First-principles data

HSE (25% exact exchange in Si, 33% in Ge) defect energies with mass action predicts that GeSi grown at 600 °C with 50% Si and Ga doping of 10^19.8 cm⁻³ (remark: an upper limit) has a compensating charge density (log10 of the value in cm⁻³) of 12.
Our DFT code (r2SCAN) gives WS2, doped with 10^19.25 cm⁻³ Ta, grown at 800 °C with anion share 0.7 and 10^−3.5 bar of hydrogen, annealed at 425 °C (remark: hydrogen from H2 or its compound with the anion, whichever gives it the lower chemical potential; an upper limit) a compensating charge density (log10 of the value in cm⁻³) of 12.
VASP (PBEsol) predicts that CuGaS2 doped to 10^19.5 cm⁻³ with beryllium and prepared at a growth temperature of 600 °C, a copper share of 0.9 and an anion share of 1 has a compensating charge density (log10 of the value in cm⁻³) of 17.49 and a supersaturation (μ − μ_sat) of -0.122 eV.
Our DFT code (r2SCAN) gives GaAs with Be impurities at 10^17.8 cm⁻³, grown at 600 °C under conditions corresponding to 0.6 on a scale from anion-poor (0) to anion-rich (1) (remark: an upper limit) a compensating charge density (log10 of the value in cm⁻³) of 12.
Our DFT code (r2SCAN) gives GeSi grown at 600 °C with 10% Si and Ga doping of 10^20.15 cm⁻³ (remark: an upper limit) a compensating charge density (log10 of the value in cm⁻³) of 12.
Our DFT code (r2SCAN) gives magnesium-doped CuGaO2 containing 5 mol% CuAlO2, with a dopant concentration of 10^19.6 cm⁻³, after growth in 10^0 bar of hydrogen at 650 °C, copper share 1 and anion share 0.5 followed by annealing at 500 °C (remark: hydrogen from H2 or its compound with the anion, whichever gives it the lower chemical potential; an upper limit) a compensating charge density (log10 of the value in cm⁻³) of 12.
Our DFT code (r2SCAN) predicts that a solid solution of 40 mol% CuAlS2 in CuGaS2, Zn-doped at a level of 10^17.2 cm⁻³, after growth at 600 °C with anion share 1 and Cu share 1 has a compensating charge density (log10 of the value in cm⁻³) of 14.62 and a supersaturation (μ − μ_sat) of -0.676 eV.
Our DFT code (r2SCAN) gives GaAs with Zn impurities at 10^18.1 cm⁻³, grown at 600 °C under conditions corresponding to 0.55 on a scale from anion-poor (0) to anion-rich (1) (remark: an upper limit) a compensating charge density (log10 of the value in cm⁻³) of 12.